CuInSnS4 (Imma); r2SCAN + spin-orbit coupling (remark: The undoped crystal's own electrons and holes change the coefficient by 10 μV/K or more up to 10¹⁸ per cm³ at 600 K and up to 10¹⁹ at 900 K, and the second set's often at heavier doping and lower temperature too. Those values, of which some even have their sign reversed, hang on the gap, and on giving electrons and holes the same relaxation time. r2SCAN usually makes a gap too narrow. HSE06 gives these bands a gap of 1.32 eV); intrinsic Seebeck coefficient along the a axis at 600 K -256 μV K⁻¹; intrinsic Seebeck coefficient along the a axis at 900 K -226 μV K⁻¹; intrinsic Seebeck coefficient along the b axis at 600 K -287 μV K⁻¹; intrinsic Seebeck coefficient along the b axis at 900 K -243 μV K⁻¹; intrinsic Scc(600 K) -369 μV K⁻¹; intrinsic Scc(900 K) -283 μV K⁻¹
Bi₂SrO₆ (P6₃/mcm); r²SCAN; square root of the per-axis mean-square displacement (MSD) of Sr at 0 K 0.042 Å; square root of the per-axis mean-square displacement (MSD) of Bi at 0 K 0.030 Å; square root of the per-axis mean-square displacement (MSD) of O at 0 K 0.060 Å
InCoTeO₆ (P312); r2SCAN+U; static relative permittivity 11
ErKS₂ (R3̄m), mobile electrons; r2SCAN + spin-orbit coupling; Seebeck coefficient S at T = 300 K and doping concentration 1e+18 cm⁻³ -535 μV K⁻¹; Seebeck coefficient S at T = 300 K and doping concentration 1e+19 cm⁻³ -338 μV K⁻¹; Seebeck coefficient S at T = 300 K and doping concentration 1e+20 cm⁻³ -156 μV K⁻¹; Seebeck coefficient S at T = 300 K and doping concentration 1e+21 cm⁻³ -43 μV K⁻¹
Zn₃HgO₄ (Pmn2₁), holes; r2SCAN + spin-orbit coupling (remark: The undoped crystal's own electrons and holes change the coefficient by 10 μV/K or more up to 10¹⁹ per cm³ at 300 K, up to 10²⁰ at 600 K and up to 10²⁰ at 900 K, and the second set's often at heavier doping and lower temperature too. Those values, of which some even have their sign reversed, hang on the gap, and on giving electrons and holes the same relaxation time. r2SCAN usually makes a gap too narrow. HSE06 gives these bands a gap of 1.22 eV); Seebeck coefficient S at T = 300 K and doping concentration 1e+18 cm⁻³ -116 μV K⁻¹; Seebeck coefficient S at T = 300 K and doping concentration 1e+19 cm⁻³ 274 μV K⁻¹; Seebeck coefficient S at T = 300 K and doping concentration 1e+20 cm⁻³ 217 μV K⁻¹; Seebeck coefficient S at T = 300 K and doping concentration 1e+21 cm⁻³ 91 μV K⁻¹
Ba₃P₄ (Fdd2); r2SCAN+rVV10; root mean square displacement (RMSD) of Ba along the crystallographic a axis at 298 K 0.106 Å; b-axis RMS displacement of Ba at 298 K 0.120 Å; u_rms,∥c(Ba, 298 K) 0.106 Å; root mean square displacement (RMSD) of P along the crystallographic a axis at 298 K 0.104 Å; b-axis RMS displacement of P at 298 K 0.108 Å; u_rms,∥c(P, 298 K) 0.103 Å
SiO₂ (silica) (P6₃22), holes; HSE06 + spin-orbit coupling; Seebeck coefficient S at T = 300 K and doping concentration 1e+18 cm⁻³ 692 μV K⁻¹; Seebeck coefficient S at T = 300 K and doping concentration 1e+19 cm⁻³ 494 μV K⁻¹; Seebeck coefficient S at T = 300 K and doping concentration 1e+20 cm⁻³ 304 μV K⁻¹; Seebeck coefficient S at T = 300 K and doping concentration 1e+21 cm⁻³ 147 μV K⁻¹
AuAgBaGeS₄ (C2); r2SCAN and r2SCAN+rVV10; nb 2.384; RI for light linearly polarised in the direction θ = 46° (from z), φ = 0° (from x) 2.483; RI for light linearly polarised in the direction θ = 44° (from z), φ = 180° (from x) 2.616
layered perovskite TiLaLiO₄, for T = 600 K; r²SCAN; wavenumber below which vibrational modes carry 50% of the heat current 90 cm-1; wavenumber below which vibrational modes carry 90% of the heat current 394 cm-1
GaIn₂BiS₆ (P2₁/m); r2SCAN+rVV10; avg. on-site spring constant k of Bi 114 N/m; avg. on-site spring constant k of In 128 N/m; avg. on-site spring constant k of Ga 175 N/m; avg. on-site spring constant k of S 120 N/m
SnP₃ (tin triphosphide) (R3̄m); r2SCAN + spin-orbit coupling (remark: The undoped crystal's own electrons and holes change the coefficient by 10 μV/K or more up to 10²¹ per cm³ at 300 K, up to 10²¹ at 600 K and up to 10²¹ at 900 K, and the second set's often at heavier doping and lower temperature too. Those values hang on the overlap, and on giving electrons and holes the same relaxation time. r2SCAN can close a real gap. HSE06 gives these bands no gap); intrinsic Seebeck coefficient along the a axis at 300 K 5 μV K⁻¹; intrinsic Seebeck coefficient along the a axis at 600 K 9 μV K⁻¹; intrinsic Seebeck coefficient along the a axis at 900 K 12 μV K⁻¹; intrinsic Scc(300 K) 1 μV K⁻¹; intrinsic Scc(600 K) 3 μV K⁻¹; intrinsic Scc(900 K) 5 μV K⁻¹
In7GeIrO8 (F-43m); r²SCAN; average longitudinal optical (LO) phonon energy 49 meV
Hg2CdTeSe2 (Cmc21), holes; r2SCAN + spin-orbit coupling (remark: The undoped crystal's own electrons and holes change the coefficient by 10 μV/K or more up to 10¹⁹ per cm³ at 300 K, up to 10²⁰ at 600 K and up to 10²⁰ at 900 K, and the second set's often at heavier doping and lower temperature too. Those values, of which some even have their sign reversed, hang on the gap, and on giving electrons and holes the same relaxation time. r2SCAN usually makes a gap too narrow. HSE06 gives these bands a gap of 0.29 eV); maximum S²σ/τ at 300 K 4.2 ×10¹⁰ W/(m K² s); maximum S²σ/τ at 600 K 14 ×10¹⁰ W/(m K² s); maximum S²σ/τ at 900 K 27 ×10¹⁰ W/(m K² s)
SnB₄S₇ (Pmn2₁), for T = 600 K; r²SCAN; median vg of heat-carrying phonons along the κ_max direction 2.2 km s⁻¹; median lifetime of the phonons responsible for heat conduction along the easiest heat-flow direction 4.3 ps
CaSc2O4 (Pnma); r²SCAN; root mean square displacement (RMSD) of Ca along the crystallographic a axis at 298 K 0.079 Å; b-axis RMS displacement of Ca at 298 K 0.071 Å; u_rms,∥c(Ca, 298 K) 0.077 Å; root mean square displacement (RMSD) of Sc along the crystallographic a axis at 298 K 0.065 Å; b-axis RMS displacement of Sc at 298 K 0.059 Å; u_rms,∥c(Sc, 298 K) 0.062 Å
FeSbSe (P2₁/c), for T = 300 K; r²SCAN; lattice thermal conductivity along the a axis 16 W/m·K; lattice thermal conductivity κl in the b direction 15 W/m·K; c-axis phonon thermal conductivity kph 16 W/m·K